Al_Ta at the (10-11) twin boundary of WC-type TaN, lowest-energy site, one solute atom per 0.90 nm²
functional: DFT (r2SCAN)
r_min(Al–N) measured from the solute: 1.97 angstrom
r_min(Al–Ta) measured from the solute: 2.68 angstrom
net Bader charge of the Al solute: 2.32 e
Al solute Voronoi volume: 11.3 Å3